Computed values

beta-silicon nitride (P6_3/m, hexagonal), N_Si center, charge -2, spin 1/2, about C1 symmetry, nucleus: Si with 4 N at 1.72 to 1.78 Å, 2.6 Å from the atom with the most spin
functional: r2SCAN on HSE06 geometries
remark: the isotropic part lacks core polarization
Si-29 contact hyperfine constant: 4.72 MHz
silicon-29 dipolar hyperfine coupling constant (A∥ − A_iso)/2: -0.84 MHz

4H-silicon carbide, nearest-neighbor Vac_C–P_Si pair, 4H polytype, charge 0, spin 1/2, on the quasi-cubic site of C and the quasi-cubic site of Si, about Cs symmetry, nucleus: Si with 3 C at 1.89 Å, with the most spin
functional: PBEsol on HSE06 geometries
remark: the isotropic part lacks core polarization
Si-29 contact hyperfine constant: -373 MHz
silicon-29 dipolar hyperfine coupling constant (A∥ − A_iso)/2: -42.6 MHz

silicon-I, nearest-neighbor N_i–As_Si pair, charge +1, spin 1/2, about C1 symmetry, nucleus: Si with 1 N at 1.74 Å, 2 Si at 2.33 to 2.46 Å and 1 As at 2.40 Å, 2.98 Å from the atom with the most spin
functional: r2SCAN on HSE06 geometries
remark: this charge is never the stable one; the isotropic part lacks core polarization
Si-29 contact hyperfine constant: -82.9 MHz
silicon-29 dipolar hyperfine coupling constant (A∥ − A_iso)/2: -1.09 MHz

zinc-blende SiGe (F-43m), vacancy of Ge, an ordered alloy, charge -3, spin 1/2, about C2v symmetry, nucleus: Si with 3 Ge at 2.44 to 2.46 Å, 3.1 Å from the atom with the most spin, mean of 2 alike
functional: PBEsol on HSE06 geometries
remark: a lower, rearranged state exists; the state is in doubt; rough, as it's sensitive to the k-mesh; the isotropic part lacks core polarization
Si-29 contact hyperfine constant: 15.6 MHz
silicon-29 dipolar hyperfine coupling constant (A∥ − A_iso)/2: 0.02 MHz